Simulation summary

Q: What does r²SCAN+rVV10 give for chalcopyrite-type ZnGeP2?
A: The lattice contribution to the thermal conductivity at 300 K, maximized over direction (Boltzmann equation, r2SCAN functional) is 44.03 W/m·K and the increase in lattice thermal conductivity on isotopic purification at 300 K (dispersion-corrected r2SCAN) is 9.52 %.

Q: What does r2SCAN meta-GGA give for a (11-22)-oriented surface of Mn4FeGe3 (P-31m)?
A: The surface energy is 1.3 J m-2.

Task: estimate the r2SCAN meta-GGA result for the (100) surface of FeCrTeO6 (P42nm).
Answer: surface energy 1.4 J m-2

Task: estimate the Eliashberg theory (on r²SCAN's linear response, with PBEsol's spin-orbit correction) result for Sr3BiO (Pm-3m).
Answer: γ (r2SCAN, with SOC correction if any) 8.79 mJ/(mol K²), anisotropic Eliashberg Tc with the r2SCAN functional (incl. SOC correction, if any) 0.3 K, electron-phonon coupling constant λ 0.40, isotropic Migdal–Eliashberg critical temperature 0.2 K, r2SCAN London penetration depth λL in the clean limit, including any SOC correction 65 nm and ξ0 (clean limit, r2SCAN + any SOC correction) 2681 nm

Task: estimate the r2SCAN meta-GGA result for perovskite TmVO3.
Answer: shear elastic modulus 96 GPa and E-modulus 249 GPa

Task: estimate the r2SCAN meta-GGA result for GaAsO4 (P21/c).
Answer: K0 221 GPa

Task: estimate the a photodiode's simulation (drift-diffusion, with HSE06's gap and AMSET on r²SCAN's bands) result for Ra2Mg(BO3)2 (R-3m) (remark: for evenly absorbed light, since the calculation absorbs none).
Answer: bandwidth (BW) as a photodiode 0.706 GHz and J_sat 349.0 A/cm²

Task: estimate the r2SCAN meta-GGA result for Rb2Mn3O4 (Ibam).
Answer: maximum atomic magnetic moment μ_max 3.81 Bohr magnetons, magnetisation μ0M 0.00 T and magnetic energy difference ΔE = E_other − EFM (lowest-energy other order) -272 meV per magnetic atom

Q: What does r2SCAN meta-GGA give for Mn4Sb2O9 (P-3c1)?
A: The shear elastic modulus is 56 GPa and the E-modulus is 150 GPa.

Q: What does r²SCAN+U give for a (100)-oriented surface of PdNb2O6 (C2/c)?
A: The valence band maximum below the vacuum level is 5.8 eV.

Q: What does a thermal average over PBEsol's bands (fitted to HSE06's) give for MgZnS2 (P-4m2)?
A: The m*_cond (electrons, HSE06 bands) is 0.247 m0.

Q: What does r2SCAN meta-GGA give for a (101)-oriented surface of ScNiP (Pnma) (spin polarization neglected)?
A: The vacuum work function is 3.1 eV.